NbHfSi₂C₄ (space group P3m1, #156), -2.25% equibiaxial strain in (0001), other strain components zero | MACE-MPA-0 (machine-learned potential) | frequency of the lowest Γ-point optical mode (negative values denote imaginary frequencies): 23.30 cm⁻¹
Ti3Cu2Al (space group P4/mmm) | LDA | average volume per atom: 14 A^3/atom
Sr₆SSe₃Te₂ (space group C2/m, #12) | PET-OMAD-S+D3(BJ) (machine-learned potential) | G_Hill: 27.54 GPa | E_Hill: 67.76 GPa | maximum phonon frequency at Γ (simulation cell): 192.7 cm⁻¹ | Poisson's ratio νH in the Hill approximation: 0.230 | longitudinal wave velocity of the polycrystalline aggregate: 4.025 km s⁻¹ | aggregate shear-wave velocity VS: 2.382 km s⁻¹
ZnY₃Mg₃Si₂ (space group P-62m, #189) | r²SCAN | average DOS within approximately ±0.2 eV of the Fermi level: 0.476 states/eV per atom
SnCu₂SiO₆ (space group Pmm2, #25), +0.75% shear deformation between [100] and [010] | r²SCAN (remark: not the ground state; doubtful: it relaxed to a cell whose proportions differ from the given one's by over 8%) | frequency of the lowest Γ-point optical mode (negative values denote imaginary frequencies): 29.54 cm⁻¹
WMo3S8 (space group P-6m2), +1.12% shear strain between [1-100] and [0001] | r²SCAN | calculated bandgap energy: 1.0 eV
InAlSb2 (space group P3m1), -0.75% biaxial strain in the (0001) plane | r2SCAN+rVV10 | average volume per atom: 32 A^3/atom
W₂Ta₂CN₃ (space group P3m1, #156) | MACE-MPA-0 (machine-learned potential) | bulk modulus B: 350 GPa